First-principles data

Formula	Space group	Method	Result
In7Ga4	P-6m2	r2SCAN	average atomic basin volume of indium from Bader analysis 25.7 Å^3; average atomic basin volume of gallium from Bader analysis 21.3 Å^3
KUO2(NO3)3	C2/c	r2SCAN	average atomic basin volume of potassium from Bader analysis 21.2 Å^3; average atomic basin volume of uranium from Bader analysis 14.7 Å^3; average atomic basin volume of nitrogen from Bader analysis 6.0 Å^3; average atomic basin volume of oxygen from Bader analysis 15.9 Å^3